Sr2Pt2Cd (space group Immm), crystal structure from r²SCAN, cell edges a, b, c in order of increasing length by DFT (r2SCAN) => average Fermi velocity 7.19 ×10⁵ m/s
Hf2CuGe4 (space group Cmcm), r2SCAN-relaxed structure, c < a < b by LAK => average Fermi velocity 6.47 ×10⁵ m/s
LiMgPdSb (space group F-43m), r2SCAN structure by hybrid DFT (HSE06) (remark: the lattice has imaginary phonons at 295 K in one or more functionals) => average Fermi velocity 6.68 ×10⁵ m/s
NaAu2 (space group Fd-3m), r2SCAN structure by LAK => average Fermi velocity 10.7 ×10⁵ m/s
Sn4P3 (tetratin triphosphide) (space group R-3m), r2SCAN-optimized geometry by DFT (r2SCAN) => average Fermi velocity 9.25 ×10⁵ m/s
BaMgSi (space group P4/nmm), r2SCAN structure by DFT (PBEsol) => average Fermi velocity 4.55 ×10⁵ m/s
Lu3Ir (space group Pnma), r2SCAN-relaxed structure, c < a < b by LAK => average Fermi velocity 3.06 ×10⁵ m/s
LaPd2Ga3 (space group P6/mmm), r2SCAN structure by LAK => average Fermi velocity 8.23 ×10⁵ m/s